Simulation summary

* hexagonal AgNb6S8 (P-6): GGA-PBEsol mass density 5.92 g/cm^3, density of states at the Fermi energy 0.43 per eV per atom
* trigonal ScZrTc4 (P-3m1): r2SCAN meta-GGA mass density 8.65 g/cm^3, decomposition energy ΔE_d (compound minus competing phases) 7 meV atom⁻¹, cohesive energy per atom 6.13 eV per atom, density of states at the Fermi energy 0.97 per eV per atom